Computed values

At the PBEsol level, HgGa4P4Se (space group R3m) shows a softest optical mode frequency at q = 0 (negative if unstable) of 23.13 1/cm.
According to PET-OMAD-S (machine-learned potential), CsSnBr3 (space group R-3c) has a cell volume per atom of 37.7 Å3/atom.
According to B3LYP, Ga3AlP2Sb2 (space group Cmm2) (+4.5% uniaxial strain along [001]) (remark: without LO-TO splitting) has a highest-frequency Γ mode without LO–TO splitting of 360 1/cm.
At the r2SCAN+D3(BJ) level, SnTiZnMgO6 (space group R3) shows a static dielectric constant κ of 16.5.
At the LDA level, Ge7Si3 (space group Imm2) shows a cell volume per atom of 21.1 Å3/atom.
According to HSE06, Pb3Si (space group Pmma) (remark: without LO-TO splitting) has a highest-frequency Γ mode without LO–TO splitting of 280 1/cm.
According to r²SCAN, PdNiCa2 (space group Fm-3m) (in the unit cell of Ca2PtPd) has a computed bandgap energy of 0.00 eV.
At the EAM (force field) level, TaW2Ti (space group Imm2) shows a bulk modulus of 207 GPa.
According to PBEsol, GaBa2SbO6 (space group Fm-3m) has a shear modulus (VRH average) of 89.35 GPa, an aggregate Young's modulus Y (VRH) of 224.4 GPa, an elastic stiffness constant C11 of 234.3 GPa, an elastic stiffness constant C12 of 112.2 GPa and an elastic stiffness constant C44 of 115.3 GPa.
According to PBEsol, Ba2Zn2SiAl (space group P-6m2) (in the unit cell of Ba2Zn2SiSn) has a computed bandgap energy of 0.00 eV.
At the HSE06 level, Ga3CuPd2Mg3 (space group P-62m) (remark: doubtful: it includes the strain energy of another functional's geometry) shows a ΔH_f of -0.52 eV atom⁻¹.
At the MACE-MPA-0 (machine-learned potential) level, Ti2LaSrO6 (space group I-42m) shows a ΔH_f of -3.36 eV atom⁻¹.
According to PBEsol, ZnSiSb2 (space group Pna21) (remark: doubtful) has a conduction-band effective mass of 0.13 mₑ.
According to r²SCAN, PdPtRhY (space group Pmmm) has a dimensionless electron–phonon coupling λ_el-ph of 0.448 and an electronic mean free path at T = 300 K of 4.544 nm.
According to vdW-DF-C09, Ni4RhFe (space group Amm2) has a DOS within ~0.2 eV of E_F of 1.024 states/eV per atom, a spin polarization P close to the Fermi level of -49.79 % and a maximum atom-resolved spin moment of 2.822 μ_B.
According to MACE-MPA-0+D3(BJ) (machine-learned potential), InGaK2O4 (space group P2/m) has a softest optical mode frequency at q = 0 (negative if unstable) of 102.0 1/cm.